Computed values

At the HSE12s level, a Cu_Ni center in F₆Ni₂Sr (P3̄1m) (1 in every 6 substituted) shows a computed occupied-unoccupied gap of 6.536 eV, a net spin magnetic moment per cell of 11 Bohr magnetons and a largest atomic spin magnetic moment of 1.834 Bohr magnetons.
At the r2SCAN+D3(BJ) level, a free-standing 2D crystal of La₂SSeTe₄ (Amm2) (1-layer slab) shows a formation energy from the elements of -1.42 eV atom⁻¹.
At the HSE level, a Cu_Si center in Hf₅Si₃ (P6₃/mcm) (1 in every 12 substituted) (remark: doubtful: it includes the strain energy of another functional's geometry) shows a substitution energy E_sub of 2.11 eV.
At the HSE level, the (112̄0) face of Cd₅SSeTe₃ (R3m) (6.7 Å slab) shows a valence band maximum below the vacuum level of 5.94 eV.
According to r²SCAN, a Te_Ag center in wurtzite-stannite Ag₂HgSe₄Sn (1 in every 8 substituted) has a substitution energy E_sub of 1.52 eV.
At the GGA-PBEsol level, a vanadium substitutional on Ta in a sheet of S₄Se₂TaW₂ (1 in every 5 substituted) shows a density of electronic states g(E) within roughly 0.4 eV on either side of the Fermi level of 0.348 states/eV per atom, a spin polarization around the Fermi energy of -1.75 % and a largest atomic spin magnetic moment of 0.326 Bohr magnetons.
According to GGA-PBEsol, an Ag_Cu center (site 2 of 4) in zeta-Cu₁₀Sn₃ (P6₃/m) (1 in every 20 substituted) has a substitution energy E_sub of 0.29 eV.
At the HSEsol level, the (110) face of Co₂Ni₃ (I4/mmm) (3.4 Å slab) shows a computed VBM–CBM gap of 0.00 eV.
At the r2SCAN+SOC level, a V_Pd× center in PdRu₄Ti₅ (P4/mmm) (40 atoms per supercell, pure elements as reference) (remark: doubtful: it includes the strain energy of another functional's geometry) shows a formation energy of 1.67 eV.
At the GGA-PBEsol level, Ni₆SeSnTe (I4mm) shows a frequency of the lowest Γ-point optical mode (negative values denote imaginary frequencies) of 74.81 cm^-1.
According to HSE12s, the (112̄0) face of C₂Hf₂NTa (P3m1) (9.6 Å slab) has a computed VBM–CBM gap of 0.00 eV.
According to GGA-PBEsol, the (110) face of Pt₃Rb₂S₄ (Fmmm) (5.5 Å slab) has a valence band maximum below the vacuum level of 3.50 eV.